We ran r²SCAN+rVV10 on C$_{12}$H$_{10}$Eu$_2$O$_{16}$ (space group #2) and found that its net moment is 0.15 μB per atom.
We ran r2SCAN on Zr$_2$V$_4$Fe$_3$C$_3$ (space group #15) and found that its largest spin moment within a sphere is 2.66 μB and its best other order less best altermagnet is -252 meV per magnetic atom.
When Ti$_2$Rh$_2$BiSb (space group #6) is calculated with r2SCAN, the volume is 19.6 Å³ per atom.
We ran r²SCAN + spin-orbit coupling on VCo$_2$Pt$_2$ (space group #63) and found that its magnetic anisotropy constant is 7.14 MJ/m³, its magnetic anisotropy energy is 0.98 meV per magnetic atom, its magnetic anisotropy field is 45 T, its magnetic hardness parameter is 7.54, its bound on the energy product is 31 kJ/m³ and its spin magnetisation is 0.40 T.
When Sc$_2$TiO$_5$ (space group #62) is calculated with r2SCAN, the nearest neighbours (Ti–O) is 1.83 Å and the nearest neighbours (Sc–O) is 2.02 Å.
When CsZnAlF$_6$ (space group #74) is calculated with HSE06, the theoretical band gap is 7.56 eV.
We ran r2SCAN on Ni2RhSe4 (space group P-1) and found that its electrons per atom (filled shells, Ni 3d) is 8.7, its band centre from the Fermi level (filled shells, Ni 3d) is -2.18 eV, its electrons per atom (filled shells, Rh 4d) is 8.0, its band centre from the Fermi level (filled shells, Rh 4d) is -2.92 eV, its electrons per atom (filled shells, Se 4p) is 4.4 and its band centre from the Fermi level (filled shells, Se 4p) is -4.20 eV.
We ran HSE06 on CsGdS$_2$ (space group #194) and found that its theoretical least direct gap is 3.12 eV.